Computed values

At the harmonic transition-state theory on rev-vdW-DF2 level, the splitting of surface-bound Mo(NH3)F5 into surface-bound Mo(NH2)F5 and one hydrogen adatom on the (001) face of beta-Mo2N terminated by molybdenum and nitrogen (remark: this method missed its lab check on barriers) shows a log10 k_f(200 °C) in s⁻¹ of 1.5, a log10 k_f(300 °C) in s⁻¹ of 3.5, a log10 k_f(400 °C) in s⁻¹ of 5.0 and a lg(k_rev/s⁻¹) at 300 °C, site-normalised, unit coverages of 1.0. According to ωB97X-D3(BJ), gaseous HfF(NMe2)⁺ (doublet, cation of: (dimethylamido)fluorohafnium) has a Hirshfeld charge on Hf of 1.06 e, a Hirshfeld charge on F of -0.20 e, a Hirshfeld group charge q(NMe₂) of 0.14 e, a Hirshfeld ρ_s(Hf) of 0.97, a Hirshfeld ρ_s(F) of 0.01 and a Hirshfeld ρ_spin(NMe₂) of 0.02. According to RPBE, Cl substituting for Ru at the Σ3 (111)[1-10] symmetric tilt grain boundary in CsCl-type RuAl (1.62 solute atoms per nm²) (remark: not checked against measurements) has an energy of segregation from the same kind of site in bulk RuAl to the most stable site (negative if bound) of -0.88 eV. According to r2SCAN-D4//ωB97X-D3(BJ), the gas-phase dissociative electron attachment e⁻ + SiF2ClBr → SiFClBr⁻ + F (remark: not checked against measurements) has a thermochemical onset at 0 K of 3.85 eV. At the PBEsol at r2SCAN's lattice level, a N interstitial in monoclinic InGaZnO4 (P2/m) (Ga and Zn arranged in rows, 0 charge state, slightly distorted from Cs to C1 symmetry) shows a N-O bond distance at the defect site of 1.339 Å. At the rev-vdW-DF2 level, SiH-covered Ru/Si-terminated RuSi(110) in the CsCl structure (in-plane cell area 0.97 nm²) (remark: the surface itself rearranges) shows a Φ(θ = 6.2 nm⁻²) of 4.65 eV, a Δq_Bader per adsorbate (mean, negative for electron gain) at 6.2 nm⁻² of 0.26 e, a Φ(θ = 10.3 nm⁻²) of 4.63 eV, a Δq_Bader per adsorbate (mean, negative for electron gain) at 10.3 nm⁻² of 0.20 e, a Φ(θ = 12.3 nm⁻²) of 4.65 eV and a Δq_Bader per adsorbate (mean, negative for electron gain) at 12.3 nm⁻² of 0.21 e. According to r2SCAN on HSE06 geometries, an O monovacancy in hexagonal La2O3 (charge -2, spin 1, on the O site with 4 La at a mean 2.39 Å, about C3v symmetry, nucleus: O with 4 La at 2.31 to 2.44 Å, 2.42 Å from the atom with the most spin, mean of 3 alike) (remark: in a test radical the isotropic part was over 25% off the all-electron value) has an isotropic hyperfine interaction with the oxygen-17 nucleus of -3.46 MHz and an anisotropic part b of the ¹⁷O hyperfine interaction (A∥ = a_iso + 2b) of -1.63 MHz. At the rev-vdW-DF2 level, an adlayer of CO on Mo(111) (1.2 nm² cell) (remark: lies above a mixture of thinner and denser layers in rev-vdW-DF2) shows an E_ads per adsorbate at 17.5 nm⁻² (average, negative = bound) of -1.12 eV. At the HSE06 on r2SCAN+rVV10 geometries level, a vacuum-separated ZrO2 (010) slab containing 6 cation layers and constructed from the monoclinic structure (space group P21/c) (pristine surface, (1×2) cell) (remark: not checked against measurements) shows a surface energy (mean of both faces) of 1.29 J/m², an E − E(bulk monoclinic P21/c) of 361.0 meV per cation and a magnitude of the vacuum potential step across the slab of 0.00 eV. At the ωB97M-V without VV10//ωB97X-D3(BJ) level, gaseous As(SH)3 (name: tris(sulfanyl)arsine) (remark: not checked against measurements) shows an electronic contribution to the mean static polarizability of 14.8 Å³. At the CCSD(T)//PBE0-D3(BJ) level, the gas-phase reaction TeEt2 + NH3 → TeEt(NH2) + C2H6 (remark: not checked against measurements; the barrier from the reactants' complex may be much higher) shows a one-step activation enthalpy at 298 K relative to the separated reactants of 291.2 kJ/mol. According to ωB97M-V//ωB97X-D3(BJ), the gas-phase dissociation [(AlF3)2]⁺ → AlF3⁺ + AlF3 (remark: not checked against measurements; unsure, as CCSD(T) disagrees) has a 0 K dissociation energy of 2.67 eV.